{"formula": "amorphous GaZnO_x (Ga/Zn = 2/1)", "case": "Zn atom (bonded to 4 O; 3.34 Å from the defect) at interstitial H (charge +1; as a hydroxyl; nearest metals Ga at 2.2 Å, Ga at 2.4 Å, Ga at 2.6 Å, Ga at 3.1 Å and Zn at 3.3 Å)", "xc": "r²SCAN", "remark": "such values missed their lab check; a learned potential made the glass", "⁶⁷Zn quadrupole coupling constant (C_Q) [MHz]": 16.3, "asymmetry η_Q of the quadrupole coupling tensor": 0.28}
{"formula": "amorphous InZnO_x (In/Zn = 1/2)", "case": "Zn atom (bonded to 4 O; 3.22 Å from the defect) at an O vacancy with two H 4.1 and 4.2 Å away (charge 0; as two H on metals; the missing O was bonded to 4 In; the metals nearest to the vacant site are In at 2.3 Å, In at 2.6 Å, In at 2.6 Å, In at 2.8 Å and Zn at 3.0 Å)", "xc": "r²SCAN", "remark": "such values missed their lab check; a learned potential made the glass", "⁶⁷Zn quadrupole coupling constant (C_Q) [MHz]": 42.4, "asymmetry η_Q of the quadrupole coupling tensor": 0.77}
{"formula": "amorphous InZnO_x (In/Zn = 1/3)", "case": "Zn atom (bonded to 4 O; 3.99 Å from the defect) at an O vacancy holding one H (charge -1; as H on metal; the missing O was bonded to 3 In and 1 Zn; nearest metals In at 1.6 Å, In at 2.0 Å, Zn at 2.3 Å, In at 2.7 Å and In at 3.6 Å)", "xc": "r²SCAN", "remark": "such values missed their lab check; a learned potential made the glass; it may ionize in a larger cell; metals trap two of the electrons, and in HSE06 such forms are almost never as stable as charge +1", "⁶⁷Zn quadrupole coupling constant (C_Q) [MHz]": 20.2, "asymmetry η_Q of the quadrupole coupling tensor": 0.54}
{"formula": "amorphous GaZnO_x (Ga/Zn = 1/5)", "case": "Zn atom (bonded to 4 O at 1.91 to 2.08 Å), melt-quench model no. 3, without defects", "xc": "r2SCAN with semicore states", "remark": "such values missed their lab check; a learned potential made the glass", "⁶⁷Zn quadrupole coupling constant (C_Q) [MHz]": -21.8}